Computed values

Compound	Symmetry	Method	Result
beta-zinc oxalate	-	DFT-r2SCAN	root-mean-square displacement of Zn along one axis at 0 K 0.051 Å; root-mean-square displacement of C along one axis at 0 K 0.053 Å; root-mean-square displacement of O along one axis at 0 K 0.060 Å
CaAg2Te2	P-3m1	r2SCAN+rVV10	root-mean-square displacement of Ag along one axis at 0 K 0.054 Å; root-mean-square displacement of Ca along one axis at 0 K 0.057 Å; root-mean-square displacement of Te along one axis at 0 K 0.042 Å
CrB-type tantalum monoboride	-	DFT-r2SCAN	root-mean-square displacement of Ta along one axis at 0 K 0.024 Å; root-mean-square displacement of B along one axis at 0 K 0.053 Å
Ba4ZrO6	R-3c	DFT-r2SCAN	root-mean-square displacement of Ba along one axis at 0 K 0.039 Å; root-mean-square displacement of Zr along one axis at 0 K 0.034 Å; root-mean-square displacement of O along one axis at 0 K 0.064 Å
FeOCl-type titanium nitride bromide	-	r2SCAN+rVV10	root-mean-square displacement of Ti along one axis at 0 K 0.041 Å; root-mean-square displacement of N along one axis at 0 K 0.053 Å; root-mean-square displacement of Br along one axis at 0 K 0.047 Å
Cu2MnAlTe4	I-42m	r2SCAN+rVV10	root-mean-square displacement of Cu along one axis at 0 K 0.052 Å; root-mean-square displacement of Mn along one axis at 0 K 0.051 Å; root-mean-square displacement of Al along one axis at 0 K 0.056 Å; root-mean-square displacement of Te along one axis at 0 K 0.041 Å
β-BaV2(P2O7)2	-	r2SCAN+U	root-mean-square displacement of Ba along one axis at 0 K 0.042 Å; root-mean-square displacement of V along one axis at 0 K 0.038 Å; root-mean-square displacement of P along one axis at 0 K 0.040 Å; root-mean-square displacement of O along one axis at 0 K 0.058 Å
YCuW2O8	P2/c	DFT-r2SCAN	root-mean-square displacement of Y along one axis at 0 K 0.039 Å; root-mean-square displacement of Cu along one axis at 0 K 0.053 Å; root-mean-square displacement of W along one axis at 0 K 0.029 Å; root-mean-square displacement of O along one axis at 0 K 0.058 Å
orthorhombic neodymium orthoborate	-	DFT-r2SCAN	root-mean-square displacement of Nd along one axis at 0 K 0.032 Å; root-mean-square displacement of B along one axis at 0 K 0.052 Å; root-mean-square displacement of O along one axis at 0 K 0.058 Å
ZnGaON	Pca21	DFT-r2SCAN	root-mean-square displacement of Zn along one axis at 0 K 0.041 Å; root-mean-square displacement of Ga along one axis at 0 K 0.036 Å; root-mean-square displacement of O along one axis at 0 K 0.052 Å; root-mean-square displacement of N along one axis at 0 K 0.049 Å
M'-fergusonite holmium tantalate	-	DFT-r2SCAN	root-mean-square displacement of Ho along one axis at 0 K 0.029 Å; root-mean-square displacement of Ta along one axis at 0 K 0.026 Å; root-mean-square displacement of O along one axis at 0 K 0.054 Å
MgNi2O4	I41/amd	r2SCAN+U	root-mean-square displacement of Mg along one axis at 0 K 0.049 Å; root-mean-square displacement of Ni along one axis at 0 K 0.035 Å; root-mean-square displacement of O along one axis at 0 K 0.052 Å
BaLa3Ti4O12	P1	r2SCAN+U	root-mean-square displacement of Ba along one axis at 0 K 0.034 Å; root-mean-square displacement of La along one axis at 0 K 0.035 Å; root-mean-square displacement of Ti along one axis at 0 K 0.037 Å; root-mean-square displacement of O along one axis at 0 K 0.059 Å
Tl2SbF5	Cmcm	r2SCAN+rVV10	root-mean-square displacement of Tl along one axis at 0 K 0.045 Å; root-mean-square displacement of Sb along one axis at 0 K 0.041 Å; root-mean-square displacement of F along one axis at 0 K 0.079 Å
K2SrNb6Cl18	R-3	DFT-r2SCAN	root-mean-square displacement of K along one axis at 0 K 0.084 Å; root-mean-square displacement of Sr along one axis at 0 K 0.047 Å; root-mean-square displacement of Nb along one axis at 0 K 0.037 Å; root-mean-square displacement of Cl along one axis at 0 K 0.058 Å
Ba3Y2Cu2PtO10	C2/m	DFT-r2SCAN	root-mean-square displacement of Ba along one axis at 0 K 0.037 Å; root-mean-square displacement of Y along one axis at 0 K 0.034 Å; root-mean-square displacement of Cu along one axis at 0 K 0.039 Å; root-mean-square displacement of Pt along one axis at 0 K 0.026 Å; root-mean-square displacement of O along one axis at 0 K 0.058 Å
sulfur dichloride	P212121	r2SCAN+rVV10	root-mean-square displacement of S along one axis at 0 K 0.066 Å; root-mean-square displacement of Cl along one axis at 0 K 0.072 Å
CrPTeS3	C2/m	r2SCAN+rVV10	root-mean-square displacement of Cr along one axis at 0 K 0.045 Å; root-mean-square displacement of P along one axis at 0 K 0.049 Å; root-mean-square displacement of Te along one axis at 0 K 0.039 Å; root-mean-square displacement of S along one axis at 0 K 0.057 Å
Ca2VO4	I-42d	r2SCAN+U	root-mean-square displacement of Ca along one axis at 0 K 0.048 Å; root-mean-square displacement of V along one axis at 0 K 0.042 Å; root-mean-square displacement of O along one axis at 0 K 0.060 Å
barium sulfate	Pnma	DFT-r2SCAN	root-mean-square displacement of Ba along one axis at 0 K 0.040 Å; root-mean-square displacement of S along one axis at 0 K 0.045 Å; root-mean-square displacement of O along one axis at 0 K 0.067 Å
Ba2CuScO4	P4/mmm	DFT-r2SCAN	root-mean-square displacement of Ba along one axis at 0 K 0.037 Å; root-mean-square displacement of Cu along one axis at 0 K 0.046 Å; root-mean-square displacement of Sc along one axis at 0 K 0.041 Å; root-mean-square displacement of O along one axis at 0 K 0.064 Å
NdTe	Fm-3m	r2SCAN+rVV10	root-mean-square displacement of Nd along one axis at 0 K 0.042 Å; root-mean-square displacement of Te along one axis at 0 K 0.039 Å
NaSn2Cl5	Pnnm	r2SCAN+rVV10	root-mean-square displacement of Na along one axis at 0 K 0.078 Å; root-mean-square displacement of Sn along one axis at 0 K 0.048 Å; root-mean-square displacement of Cl along one axis at 0 K 0.066 Å
TaV2O6	Amm2	r2SCAN+U	root-mean-square displacement of Ta along one axis at 0 K 0.028 Å; root-mean-square displacement of V along one axis at 0 K 0.037 Å; root-mean-square displacement of O along one axis at 0 K 0.053 Å